We ran r²SCAN on W on Ga's site near the interface of amorphous SiO2 on amorphous InGaZnO4 (model 2) (6.8 Å into the amorphous InGaZnO4 from interface 1) (remark: one site in one model; shallow levels aren't counted; includes a wider rearrangement of the stack) and found that its stable defect charge from VBM to CBM of amorphous InGaZnO4 is 3 e.